DFT results

transition-state theory on rev-vdW-DF2//r2SCAN+rVV10 run on a-SiO2 with an OH site density of 4.1 sites/nm², dicarbonyl(methylcyclopentadienyl)(nitrosyl)molybdenum adsorbed, 1.45 nm² slab cell, gas phase at 10 Pa (remark: not checked against measurements; one patch of a glass that a learned potential made; the slab has a lower form) finished: base-10 logarithm of the equilibrium fractional coverage of the intact adsorbate at 250 °C, without reactions = -6.1